tellurium-doped R3m InGaZnO4 with a dopant concentration of 1.4×10²¹ cm⁻³ (11.1% of the indium sites), crystal with Ga and Zn in separate layers, periodic array of neutral dopants, at the undoped r2SCAN lattice, site symmetry m, no spin-orbit coupling
functional: HSE06 on r²SCAN geometries
remark: not checked against measurements; another form is close in energy, and other methods may prefer it
calculated mean in-gap impurity-band position ⟨EIB⟩ − E_VBM: 1.07 eV
calculated minimum energy E_min of the impurity-derived gap states (vs. VBM): 0.86 eV
calculated top of the impurity band in the band gap, measured from the valence band maximum: 1.11 eV
in-gap impurity band filling: 100 %
Te contribution to the impurity band in the band gap: 27 %
contribution of the atoms neighboring Te to the in-gap impurity band: 59 %

β-Ga2O3 (space group C2/m) doped with 3.2×10²¹ cm⁻³ Bi (8.33% substitution on the Ga sublattice), periodic array of neutral dopants, site beside 6 O, at the undoped r2SCAN lattice, no spin-orbit coupling
functional: LAK on r²SCAN geometries
remark: not checked against measurements
calculated mean in-gap impurity-band position ⟨EIB⟩ − E_VBM: 1.35 eV
calculated minimum energy E_min of the impurity-derived gap states (vs. VBM): 0.92 eV
calculated top of the impurity band in the band gap, measured from the valence band maximum: 1.50 eV
in-gap impurity band filling: 100 %
Bi contribution to the impurity band in the band gap: 27 %
contribution of the atoms neighboring Bi to the in-gap impurity band: 60 %

Zn2SnO4 (P4122):Sb_Zn 6.25%, 1.5×10²¹ cm⁻³, periodic array of neutral dopants, site beside 4 O, at the undoped r2SCAN lattice, site symmetry 2, no spin-orbit coupling
functional: TASK on r²SCAN geometries
remark: not checked against measurements
calculated mean in-gap impurity-band position ⟨EIB⟩ − E_VBM: 1.10 eV
calculated minimum energy E_min of the impurity-derived gap states (vs. VBM): 0.83 eV
calculated top of the impurity band in the band gap, measured from the valence band maximum: 1.18 eV
in-gap impurity band filling: 100 %
Sb contribution to the impurity band in the band gap: 28 %
contribution of the atoms neighboring Sb to the in-gap impurity band: 49 %

aluminum-doped diamond (Fd-3m, 3.12% of C sites substituted, 5.5×10²¹ cm⁻³), periodic array of neutral dopants, at the undoped r2SCAN lattice, no spin-orbit coupling
functional: r2SCAN
remark: not checked against measurements; its carriers are neither clearly free nor bound; the valence band edge is ill-defined
calculated mean in-gap impurity-band position ⟨EIB⟩ − E_VBM: 0.21 eV
calculated minimum energy E_min of the impurity-derived gap states (vs. VBM): -0.45 eV
calculated top of the impurity band in the band gap, measured from the valence band maximum: 0.84 eV
in-gap impurity band filling: 59 %
Al contribution to the impurity band in the band gap: 13 %
contribution of the atoms neighboring Al to the in-gap impurity band: 37 %